r2SCAN predicts that an O atom (bonded to 3 In and 1 Zn; 2.87 Å from the defect) at interstitial H (charge +1; as a hydroxyl; nearest metals Zn at 2.4 Å, Zn at 2.4 Å, In at 2.5 Å, Ga at 2.6 Å and Ga at 2.9 Å) in InGaZnO4 quenched into the amorphous state at 3 K ps⁻¹ (remark: not checked against measurements; a learned potential made the glass; includes a lasting rearrangement of the glass; without the cell's charged background, about 0.2 eV higher per unit of positive charge; with the core hole its sign may differ) has an initial-state O 1s binding-energy shift (relative to its element's mean in the defect-free film) of -0.31 eV and an initial-state O 1s binding-energy shift (relative to the same atom without the defect) of 0.08 eV.
PBEsol on HSE06 geometries gives Zr on Si's site next to a vacancy of O in α-quartz SiO2 (P3221) (charge +1, spin 1/2, about C1 symmetry) (remark: this charge is never the stable one) a net spin on all the O atoms of 0.28 electrons, a net spin on all the Si atoms of 0.43 electrons and a net spin on all the Zr atoms of 0.28 electrons.
transition-state theory on rev-vdW-DF2//r2SCAN+rVV10 predicts that the etch step H2O2(g) → H2O (near the surface, with no covalent bond to it) + O (on its neighbour Si and the site's own Si), with the surface's Si-Si (the named bond) parted (the first reaction of H2O2 near the Si-Si back bond of (*Si)SiF3; once the site has reacted with 2 HF) on silicon (100)-(2×1) with a single hydrogen on each dimer atom (1.18 nm² cell) (remark: r2SCAN+rVV10 missed its lab check on barriers; another bond may react more easily) has a log10 of the rate of crossing the barrier in s⁻¹ (from the gas at 1 Torr, per free site, 25 °C) of -1.0, a log10 of the rate of crossing the barrier in s⁻¹ (from the gas at 1 Torr, per free site, 250 °C) of 0.1, a log10 of the rate of crossing the barrier in s⁻¹ (from the gas at 1 Torr, per free site, 600 °C) of 0.9, a log10 of the rate constant of crossing the barrier in s⁻¹ (from the adsorbed state, 25 °C) of 5.0, a log10 of the rate constant of crossing the barrier in s⁻¹ (from the adsorbed state, 250 °C) of 7.8 and a log10 of the rate constant of crossing the barrier in s⁻¹ (from the adsorbed state, 600 °C) of 9.3.
transition-state theory on r2SCAN+rVV10 predicts that methoxo(methyl)bis(methylcyclopentadienyl)hafnium adsorbed on a full inhibitor layer of (dimethylamino)trimethylsilane (bound by SiMe3(NMe2) → SiC5H14N* + ½ H2; 1.9 per nm²), less one molecule per cell, on bare Ru(0001) slab (1.57 nm² cell, gas at 10 Pa) (remark: not checked against measurements; with estimated vibrations) has a log10 of the equilibrium fractional coverage by the intact molecule, ignoring reactions (250 °C) of -2.4.
r2SCAN predicts that non-polar orthorhombic (Pbcn) HfO2 with Ce on 12.5% of the cation sites (stress-free, one quasi-random Hf28Ce4O64 cell) has a shortest edge of the pseudocubic cell of 4.983 Å, a middle edge of the pseudocubic cell of 5.255 Å and a longest edge of the pseudocubic cell of 5.725 Å.
r2SCAN+rVV10 gives Pca2₁ HfO2 ((101) film at +3% biaxial strain, single domain, axis 1 the long one and 3 along the polarization as counted from fluorite) (remark: functionals disagree widely) a clamped-ion piezoelectric constant e33 of 0.58 C/m² and an internal-strain part of the piezoelectric constant e33 of -2.65 C/m².
PBEsol gives Ge solute at the Σ9(221)[1-10] STGB in fcc Cu (one solute atom per 0.77 nm²) (remark: only its sign in r2SCAN was checked against measurements) a Rice-Wang change in the work of separation per solute atom (negative if embrittling) (solute at its most stable site on either fracture surface) of -0.60 eV.
r2SCAN on r2SCAN+rVV10 geometries gives a surface N atom (bonded to H and Si, and to Si of the adsorbate; donating an H bond to N; level with the adsorbate-free surface's top heavy atom) beside the adsorbed product of the step N-H* + SiH2(NEt2)2 → N-SiH2(NEt2)* + HNEt2 on β-Si3N4 (0001) facet functionalized with NH2 at 6.0/nm² and NH at 6.0/nm² (coverage 0.67 per nm²) (remark: the product may have lower forms) a Bader charge of N (ground state) of -2.02 e and a Bader charge of N (with the core hole, counting its charge) of -1.59 e.